crystal; symmetry; method; softest optical mode frequency at q = 0 (negative if unstable) [cm-1]
MgHg2Te3; Imm2; PET-MAD-S 1.6+D3(BJ) (machine-learned potential); 19.87
Co-Ni-Cu compound CoNi₃Cu₄; R3m, No. 160; EAM (force field); 48.58
Mg-Sc-Ir compound MgSc₂Ir; P4/mmm, No. 123; PBEsol; 119.6
Ti-Ta-Al compound Ti₄TaAl₅; P4/mmm, No. 123; PBEsol; 68.40
CaIrPtSi₂ (calcium iridium platinum silicide); P4/nmm, No. 129; PBEsol; 61.96
La-In-Ga compound La₄InGa₃; R3̄m, No. 166; PBEsol; 56.33
AuCrTe₂ (gold chromium telluride); R3̄m, No. 166; PBEsol; 50.85
TiCo3Al2; P4/mmm; PBEsol; 149.9
La-Ag-In compound La₄AgIn; P4/mmm, No. 123; PBEsol; 27.89
BaIrGe; P213; PBEsol; 44.77
Co-Pt-Al compound Co₃Pt₂Al; P4/mmm, No. 123; PBEsol; 81.54
V-Pt compound VPt₇; I4/mmm, No. 139; PET-OMat-S (machine-learned potential); 78.43